Calculated properties

- gaseous HfFCl, name: chlorofluorohafnium: binary-encounter-Bethe (BEB) theory on Hartree-Fock orbitals with an ωB97M-V threshold (remark: not checked against measurements; Hartree-Fock's electronic state may differ from DFT's) total electron-impact ionization cross section at 10 eV 0.557 Å², total electron-impact ionization cross section at 12 eV 1.09 Å², total electron-impact ionization cross section at 15 eV 2.13 Å², total electron-impact ionization cross section at 20 eV 4.01 Å², total electron-impact ionization cross section at 30 eV 6.41 Å², total electron-impact ionization cross section at 50 eV 8.15 Å²
- (Mg, Zr)-codoped w-GaN with Mg on 12.5% and Zr on 12.5% of cation sites, 0 GPa, Ga36Mg6Zr6N48 quasirandom supercell, single configuration: HSE (remark: not checked against measurements) kt2 (electromechanical coupling) 8.1 %
- TiSi2 (Fddd), C54 structure, axes b < a < c, in shear on (001) along [010], other stresses relaxed: r²SCAN true stress in shear at 1.4% strain 1.69 GPa, true stress in shear at 3.5% strain 4.14 GPa, true stress in shear at 7% strain 7.98 GPa, true stress in shear at 10.5% strain 11.8 GPa, true stress in shear at 14% strain 15.3 GPa, true stress in shear at 17.5% strain 18.5 GPa
- β-Ga2O3 (C2/m), Te_O center, charge 0, on the O site with 3 Ga at 1.84 to 1.94 Å, atom: O with 4 Ga at 1.90 to 2.13 Å, 2.9 Å from the defect: HSE06 ΔSCF on r2SCAN geometries (remark: such values missed their lab check) O 1s binding energy shift with respect to the corresponding site in the pristine bulk -0.47 eV, O 1s BE shift referenced to the mean over O sites in the pristine host -0.37 eV
- hydrogen-terminated Si(001)-2×1 surface, in-plane strain +1.5% (positive = tensile), reaction H* + H* → H2(g) (recombinative desorption) at neighbouring atoms of two dimers in one row (Si-H and Si-H), 2.44 nm² surface cell: r2SCAN+rVV10 zero-point energy correction to the activation energy -0.10 eV, difference in zero-point energy between the separated products and the reactant state (products minus reactant) -0.16 eV
- L12 Al3Sc, Mg_Al center: GGA-PBEsol (remark: not checked against measurements) hydrostatic strain-induced shift in formation energy at ΔV/V = -1.5% 49 meV, hydrostatic strain-induced shift in formation energy at ΔV/V = +1.5% -49 meV, strain-induced change in formation energy for the most favourable defect orientation, (001) biaxial strain of -2% 101 meV, strain-induced change in formation energy for the most favourable defect orientation, (001) biaxial strain of +2% -108 meV, change in defect formation energy at -1% strain under uniaxial stress along [100], most favorable orientation 19 meV, change in defect formation energy at +1% strain under uniaxial stress along [100], most favorable orientation -22 meV
- cyclo[CH(SiH2)CHCHCHCH] adsorbed on Mo/Si-terminated tetragonal MoSi2(110): rev-vdW-DF2 q_ads (Bader) -1.50 e, adsorption-induced work function shift Δφ for a surface area of 1.25 nm² per adsorbate -0.37 eV, highest harmonic wavenumber of the adsorbate 3076 cm-1
- gas-phase reaction B(OtBu)3 → B(OtBu)2 + OtBu: a collision-limit estimate on CCSD(T)//PBE0-D3(BJ) (remark: not checked against measurements) maximum possible log10 k∞ at 200 °C, k∞ in s⁻¹ -40.6, maximum possible log10 k∞ at 300 °C, k∞ in s⁻¹ -29.8, maximum possible log10 k∞ at 400 °C, k∞ in s⁻¹ -22.1
- the reaction CH3NC(CH2)NCH3* → CH3NC(CH2)NCH2* + H* on Si-terminated NiSi2(111): rev-vdW-DF2 (remark: this method missed its lab check; the barrier may be too low, as DFT didn't follow the whole path) activation energy from the adsorbed reactant 1.15 eV
- non-crystalline InGaZnO4, In atom (bonded to 6 O; 2.96 Å from the defect) at an O vacancy holding two H (charge +2; as one H on metal and a hydroxyl; the missing O was bonded to 2 In, 1 Ga and 1 Zn; nearest metals In at 2.0 Å, Zn at 2.1 Å, Ga at 2.3 Å, In at 2.8 Å and Zn at 3.2 Å): r²SCAN (remark: not checked against measurements; a learned potential made the glass; without the cell's charged background, about 0.2 eV higher per unit of positive charge; with the core hole its sign may differ) initial-state In 1s core-level shift (CLS) from the mean In binding energy in the defect-free film 0.17 eV, initial-state contribution to the In 1s binding energy shift, referenced to the same atom with no defect present 0.13 eV
- the reaction MoO2Cl2* + Al* → MoO2Cl* + AlCl* on Mo(110): r2SCAN+rVV10//rev-vdW-DF2 (remark: the same calculation in rev-vdW-DF2 missed its lab check; the barrier may be too low, as DFT didn't follow the whole path) Ea relative to separately adsorbed reactants 0.90 eV
- the reaction CH3C(CH3)CHC(CH3)CH3* → Hdmpd* + H* on Ru(10-15), Hdmpd: 2,4-dimethyl-1,3-pentadiene: optB88-vdW//rev-vdW-DF2 (remark: the same calculation in rev-vdW-DF2 missed its lab check) activation energy from the adsorbed reactant 0.26 eV